{"formula": "trigonal Zr₆CoSi₂", "sg": "P31m", "case": "neutral vacant Si site (Va_{Si}), 27-atom simulation cell, with respect to the elemental phases", "xc": "HSE06", "remark": "doubtful: it includes the strain energy of another functional's geometry", "E_form [eV]": 3.80}
{"formula": "orthorhombic Ti₂CoNiSi₂", "sg": "Pmc2₁", "case": "neutral Co-on-Ni antisite (Co_{Ni}), 24-atom simulation cell, with respect to the elemental phases", "xc": "r2SCAN", "E_form [eV]": 0.27}
{"formula": "Cd4SSe3", "sg": "Pmm2", "case": "neutral S-on-Se antisite (site 2 of 2), 32-atom cell, from the pure elements", "xc": "r2SCAN", "E_form [eV]": -0.09}
{"formula": "tetragonal TaNbCu₃Al₃", "sg": "P4mm", "case": "neutral vacant Cu site (Va_{Cu}) (next to 4 Al, 4 Cu and 4 Nb), 32-atom simulation cell, with respect to the elemental phases", "xc": "PBEsol", "E_form [eV]": 1.58}
{"formula": "TlCdCrCl6", "sg": "P312", "case": "neutral Cl interstitial, 27-atom cell, from the pure elements", "xc": "r²SCAN+rVV10", "remark": "doubtful: it includes the strain energy of another functional's geometry", "E_form [eV]": 0.80}
{"formula": "monoclinic ordered In₀.₂₅Ga₀.₇₅Sb", "sg": "Pm", "case": "neutral vacant Ga site (Va_{Ga}) (site 2 of 3), 32-atom simulation cell, with respect to the elemental phases", "xc": "HSE06", "remark": "doubtful: it includes the strain energy of another functional's geometry", "E_form [eV]": 2.99}
{"formula": "Na2PbMnCl6", "sg": "R3", "case": "neutral Mn-on-Cl antisite (site 2 of 2), 30-atom cell, from the pure elements", "xc": "PBEsol", "E_form [eV]": 5.64}
{"formula": "CsRbCd2P2", "sg": "P-3m1", "case": "neutral Rb vacancy, 24-atom cell, from the pure elements", "xc": "r2SCAN", "remark": "doubtful", "E_form [eV]": 2.16}
{"formula": "Li2BaCaP2", "sg": "P-3m1", "case": "neutral Ca vacancy, 54-atom cell, from the pure elements", "xc": "PBEsol", "E_form [eV]": 2.98}
{"formula": "monoclinic Zn₆Se₅Te", "sg": "Cm", "case": "neutral vacant Se site (Va_{Se}) (site 1 of 5), 36-atom simulation cell, with respect to the elemental phases", "xc": "HSE06", "remark": "doubtful: it includes the strain energy of another functional's geometry", "E_form [eV]": 3.67}
{"formula": "cubic BaCa₃Pd", "sg": "Pm3̄m", "case": "neutral vacant Ca site (Va_{Ca}), 35-atom simulation cell, with respect to the elemental phases", "xc": "PBEsol", "E_form [eV]": 1.19}
{"formula": "tetragonal Pt₂PdAl", "sg": "P4/mbm", "case": "neutral Pt-on-Pd antisite (Pt_{Pd}), 32-atom simulation cell, with respect to the elemental phases", "xc": "HSE06", "remark": "doubtful: it includes the strain energy of another functional's geometry", "E_form [eV]": 0.06}
{"formula": "tetragonal TaNi₉Si₂", "sg": "P4/mmm", "case": "neutral vacant Ni site (Va_{Ni}) (site 2 of 4), 48-atom simulation cell, with respect to the elemental phases", "xc": "PBEsol", "E_form [eV]": 1.69}
{"formula": "tetragonal Li₂HgBr₄", "sg": "I4̄2m", "case": "neutral Li-on-Hg antisite (Li_{Hg}), 35-atom simulation cell, with respect to the elemental phases", "xc": "PBEsol", "E_form [eV]": -0.58}
{"formula": "RbBrCl2", "sg": "R-3m", "case": "neutral Cl vacancy, 48-atom cell, from the pure elements", "xc": "PBEsol", "E_form [eV]": 1.38}
{"formula": "monoclinic NiNb₂S₆", "sg": "C2/m", "case": "neutral interstitial Ni (Niᵢ), 27-atom simulation cell, with respect to the elemental phases", "xc": "vdW-DF-cx", "remark": "doubtful: it includes the strain energy of another functional's geometry", "E_form [eV]": -0.02}